According to r2SCAN+rVV10, a neutral S atom on C's site in clean diamond (001) 2x1 (lateral cell area of 1.01 nm²) (remark: a carrier lies partly on the slab's underside; a structure isn't fully relaxed; its electronic state is in doubt; the reference's carrier lies at the surface, so it depends on that one's depth) has a second-layer S Bader charge of 0.54 e.